compound, space group, theory, B0 [GPa]
Co7RhZn4B4, P1, PET-OMat-S (machine-learned potential), 182
orthorhombic La2Ir2Cu, "Immm, No. 71", PBEsol, 119
trigonal AlSiO3, "P-31m, No. 162", PBEsol, 157
rhombohedral Al2B5N7, "R3m, No. 160", PET-OMat-S (machine-learned potential), 284